The Lu$_\text{Hf}$ defect in ferroelectric orthorhombic hafnium oxide (charge 0, spin 1/2, about C1 symmetry, nucleus: O with 2 Hf at 2.03 to 2.14 Å and 1 Lu at 2.43 Å, 2.34 Å from the atom with the most spin) was studied in HSE06 (remark: a lower, rearranged state exists; the defect's images may have set the spin's place; the electron may be partly the host's own), where its ¹⁷O isotropic hyperfine coupling constant equals -43.6 MHz, its ¹⁷O dipolar hyperfine coupling T (A∥ = a$_{iso}$ + 2T) equals -67.6 MHz, its electric quadrupole interaction constant eQV_zz/h of O-17 equals -7.18 MHz, its η$_{Q}$ equals 0.41, its local spin population from Voronoi analysis equals 0.422 electrons and its site-projected net spin of s character (PAW sphere) equals 0.008 electrons.